When K7AuH5 (Cmcm) is calculated with r2SCAN+rVV10, the mean Bader basin volume (K) is 25.1 Å³, the mean Bader basin volume (Au) is 54.8 Å³ and the mean Bader basin volume (H) is 21.3 Å³.